crystal & case & functional & remark & stable charge with the Fermi level at the VBM of β-Ga2O3 [e] & stable charge with the Fermi level at the CBM of β-Ga2O3 [e] \\
\hline
O vacancy defect near the interface of an amorphous Al$_{2}$O$_{3}$ film with a β-Ga$_{2}$O$_{3}$(-201) substrate & 6.0 Å into the β-Ga2O3 from interface 2, at a site bonded to 4 Ga & TASK & one site in one model; shallow levels aren't counted & 2 & 0.00 \\